When In_Si at the C core of the 90° Shockley partial dislocation in silicon carbide in #216 (Burgers vector 1/6⟨112⟩, line along ⟨110⟩, glide plane (111), core structure: glide set, with the double-period reconstruction, one defect per 12.3 Å of line) is calculated with HSE06 on r2SCAN geometries (remark: not checked against measurements), the ground-state charge of the core-segregated defect with E_F at the middle of the band gap is -1 e, the stable q (bulk site, E_F − E_V = E_g/2) is -1 e, the (0/-1) transition level above the bulk valence band maximum for the defect at the dislocation core is 0.75 eV, the Fermi level above the bulk VBM at which the defect in the bulk changes between charge states +1 and 0 is 0.03 eV and the Fermi level above the bulk VBM at which the defect in the bulk changes between charge states 0 and -1 is 0.47 eV.